Calculated properties

compound & space group & case & theory & remark & result \\
\hline
cubic double perovskite Sr2AlTaO6 & - & +1% strain applied along the [110] axis & GGA-PBEsol & - & median ħω of optical transitions 8.880 eV; strain energy 0.958 meV/atom; σ (uniaxial, tension positive) 2.828 GPa \\
BaBi2S4 & Cmcm & cell parameters taken from SrBi2S4 & r²SCAN & - & median ħω of optical transitions 3.864 eV \\
2H-SrNiO3 & - & under 3 GPa & r²SCAN & - & median ħω of optical transitions 3.489 eV \\
stannite-type Cu2ZnSiS4 & - & +0.8% biaxial strain parallel to (110) & GGA-PBEsol & - & median ħω of optical transitions 5.295 eV; strain energy 1.018 meV/atom; average in-plane normal stress (+ tensile, − compressive) 1.252 GPa \\
ScAl3N4 & P-43m & - & M06-HF & - & median ħω of optical transitions 14.50 eV \\
Ga7N3Sb2As2 & P1 & - & TASK & - & median ħω of optical transitions 4.580 eV \\
Sr4CaSnS6 & C2/m & - & r²SCAN & - & median ħω of optical transitions 5.582 eV \\
Mg2ZrTiO6 & R3 & +3% biaxial strain in (11-20), no Poisson relaxation & HSE06+BSE & - & median ħω of optical transitions 7.552 eV \\
AgGaSO & P1 & P1-ordered, unlike-pair fraction 55% & GW (G₀W₀@r²SCAN) & doubtful: a label or description may not fit the structure that was computed & median ħω of optical transitions 7.424 eV \\
Ti2Cl3Br3 & Amm2 & +3% biaxial strain parallel to (010) & BEEF-vdW & - & median ħω of optical transitions 3.312 eV; strain energy 6.180 meV/atom; average in-plane normal stress (+ tensile, − compressive) 1.228 GPa \\
MgTe & P4_2/mnm & -0.5% strain applied along the [100] axis & GGA-PBEsol & - & median ħω of optical transitions 4.910 eV; strain energy 0.038 meV/atom; σ (uniaxial, tension positive) -0.061 GPa \\
Bi2InO4F & C2/m & +0.8% biaxial strain parallel to (001) & r²SCAN & - & median ħω of optical transitions 6.731 eV; strain energy 0.792 meV/atom; average in-plane normal stress (+ tensile, − compressive) 1.450 GPa \\
Ca4TeSF4 & Cmmm & +2.4% uniaxial strain along [010], other dimensions held & r²SCAN & - & median ħω of optical transitions 6.240 eV; strain energy 3.267 meV/atom; σ (uniaxial, tension positive) 2.743 GPa \\
HfSn4S4Se6 & P3m1 & - & r²SCAN+rVV10 & - & median ħω of optical transitions 4.938 eV \\
NiAs-type BaO & P63/mmc & -0.8% biaxial strain in the (11-20) plane & LDA & - & median ħω of optical transitions 7.183 eV; strain energy 1.109 meV/atom; average in-plane normal stress (+ tensile, − compressive) -1.137 GPa \\
cubic KNbO3 & - & - & r²SCAN & - & median ħω of optical transitions 5.515 eV \\
NaCd2InS4 & Cm & cell parameters taken from AgCd2InS4 & GGA-PBEsol & - & median ħω of optical transitions 5.626 eV \\
Rb2Au6SnSi & R3m & - & LAK & - & median ħω of optical transitions 1.614 eV \\
Sr3MoO6 & C2/m & - & r²SCAN & - & median ħω of optical transitions 7.654 eV \\
LiSc2NbO6 & R3 & - & GGA-PBEsol & - & median ħω of optical transitions 7.575 eV \\
ZnBi2O6 & Pnnm & cell parameters taken from NiBi2O6 & r²SCAN & - & median ħω of optical transitions 2.067 eV \\
alpha-Ga2O3 & R-3c & +4.5% shear strain between [11-20] and [1-100] & GGA-PBEsol & - & median ħω of optical transitions 9.371 eV; strain energy 6.373 meV/atom; shear stress 4.633 GPa \\
B4BiAsSb2 & Amm2 & +1.6% biaxial strain parallel to (001) & LDA & - & median ħω of optical transitions 4.371 eV \\
TiSeS4 & P2/m & -2.4% biaxial strain in the (100) plane & TASK & - & median ħω of optical transitions 3.033 eV \\
Sn3HfS3Se5 & P3m1 & -1% biaxial strain parallel to (0001) & r²SCAN+rVV10 & - & median ħω of optical transitions 4.971 eV; strain energy 2.451 meV/atom; average in-plane normal stress (+ tensile, − compressive) -1.543 GPa \\
PbTiO3 & R3m & cell parameters taken from PbHfO3 & r²SCAN & - & median ħω of optical transitions 6.225 eV \\
HSbS2 & C2/m & - & SCAN & - & median ħω of optical transitions 4.261 eV \\
Ca2SnSe4 & Cmmm & - & G0W0+BSE & - & median ħω of optical transitions 5.743 eV \\
PbZrO3 & R-3c & [1-100]–[0001] shear strain: +4.5% & HSE06+BSE & - & median ħω of optical transitions 5.955 eV \\
NaCaP & F-43m & - & HSE06+BSE & - & median ħω of optical transitions 4.125 eV \\
Mg4ZnHgAs4 & P3m1 & - & WC & - & median ħω of optical transitions 2.772 eV \\
α-SeO2 & - & [110]–[001] shear strain: +6.75% & r²SCAN+D3(BJ) & - & median ħω of optical transitions 7.221 eV; strain energy 1.901 meV/atom; shear stress 0.690 GPa \\